compound	space group	case	functional	result
diamond cubic Si	Fd-3m	In on Si's site next to a vacancy of Si, charge -2, spin 1/2, about C2h symmetry, nucleus: Si with 4 Si at 2.35 to 2.36 Å, 3.91 Å from the atom with the most spin, mean of 4 alike	r2SCAN on HSE06 geometries	N↑ − N↓ in the atom's Voronoi cell 0.015 electrons
GaN	-	Mn_Ga defect, charge -1, spin 5/2, about C3v symmetry, nucleus: Ga with 4 N at 1.95 Å, 5.18 Å from the atom with the most spin	r2SCAN on HSE06 geometries	⁶⁹Ga quadrupole coupling constant -1.34 MHz; N↑ − N↓ in the atom's Voronoi cell 0.002 electrons